Computed values

Within DFT-PBEsol, ordered MgTe0.5Se0.5 (P-4m2) is found to have a mean electronic relative permittivity of 5.239 and a long-wavelength refractive index (mean over directions) of 2.289.